Simulation summary

Calculations on LiUN2 [I41/amd, No. 141] (at 300 K) with r2SCAN yield a 100 × F_cubic/F_harmonic at classical thermal displacements of 12, a percentage contribution of four-phonon processes to the scattering of heat-carrying phonons of 4 and a percentage contribution of tunneling to thermal conductivity of 3.

Calculations on Ag2In2TeSe3 [C2] (at 300 K) with r2SCAN+rVV10 yield a 100 × F_cubic/F_harmonic at classical thermal displacements of 24, a percentage contribution of four-phonon processes to the scattering of heat-carrying phonons of 38 and a percentage contribution of tunneling to thermal conductivity of 17.

Calculations on V5S6 [P-31c, No. 163] (at 300 K) with r2SCAN yield a 100 × F_cubic/F_harmonic at classical thermal displacements of 17 and a percentage contribution of four-phonon processes to the scattering of heat-carrying phonons of 3.

Calculations on monoclinic Li2Co(SO4)2 (at 600 K) with r2SCAN+U yield a 100 × F_cubic/F_harmonic at classical thermal displacements of 19, a percentage contribution of four-phonon processes to the scattering of heat-carrying phonons of 30 and a percentage contribution of tunneling to thermal conductivity of 34.